We ran r2SCAN meta-GGA on N solute at the Σ9(114)[1-10] STGB in fcc Cu (most stable solute configuration, Γ = 1/1.08 atoms/nm²) and found that its d_min(N-Cu) at the N solute is 1.93 Å, its N solute charge from Bader analysis is -1.23 e and its Voronoi volume of the N solute is 7.5 Å^3.